DFT results

Compound & Symmetry & System & Theory & Remark & Charge-state transition level (+/-) referenced to the VBM [eV] & Pressure derivative of the (+1/-1) level position above the valence-band maximum [meV/GPa] & Pressure dependence of the (+1/-1) level depth below E$_{C}$, d(E$_{C}$ − E$_{T}$)/dP [meV/GPa] \\
\hline
monoclinic HfO2 & P21/c & interstitial B, in its lowest form at each charge & DD-r2SCAN & not checked against measurements & 5.37 & -2 & 9 \\